PBEsol run on Ta3 Zn2 Zr1 in Fmm2, No. 42 finished: bulk modulus = 171 GPa
vdW-DF-cx run on B4 Pt1 Ta3 in Pmmm, No. 47 (remark: doubtful: it includes the strain energy of another functional's geometry) finished: ΔHf = -0.72 eV/atom
optB88-vdW run on PbCd2SSe2 in P-3m1 (remark: doubtful: the gap is so narrow that the bands may be inverted) finished: direction-averaged hole mass mh (harmonic mean) = 0.510 m₀
HSE06 run on Ag1 Mg1 Sn2 Sr1 in I4̄m2, No. 119, uniaxial ε_[001] = +3%, ε⊥ = 0 finished: density of electronic states g(E) within roughly 0.2 eV on either side of the Fermi level = 0.202 states/eV per atom, ΔE vs. the undeformed cell = 7.028 meV atom⁻¹, uniaxial stress (tension positive) = 2.665 GPa
HSE06 run on Cu4 Ni1 Pd1 in P4/mmm, No. 123 finished: computed VBM–CBM gap = 0.00 eV
PBEsol run on Hf3Si5 in P-62m finished: softest optical mode frequency at q = 0 (negative if unstable) = 89.92 cm-1
SevenNet-0 (machine-learned potential) run on H6 La1 Rh1 in R3̄m, No. 166 finished: V/N = 9.9 A^3/atom
r2SCAN run on Al1 Ir1 Ta1 Ti1 in F4̄3m, No. 216 (remark: not the ground state) finished: D_calc = 11.84 g/cm³, average nearest-neighbor distance = 2.733 Å, lattice parameter a = 6.312 Å, ⟨dNN⟩ (Ta site, 8-fold coordination) = 2.733 Å
SCAN run on Al7 Ni1 in C2/m, No. 12 finished: density of electronic states g(E) within roughly 0.2 eV on either side of the Fermi level = 0.365 states/eV per atom
SevenNet-l3i5 (machine-learned potential) run on B1 Pt2 in I4/mcm, No. 140, cell parameters taken from Co₂B finished: ω_max(Γ) of the simulation cell = 510.8 cm-1
PBEsol run on Al2 As2 In1 N1 in P3m1, No. 156, biaxial ε∥ = -0.5%, (0001) plane finished: ΔE vs. the undeformed cell = 0.573 meV atom⁻¹, average of the two in-plane principal stresses (tension taken as positive) = -0.869 GPa
LDA run on Mg2PbSnS4 in P2/m (remark: doubtful) finished: conduction-band effective mass = 0.30 m₀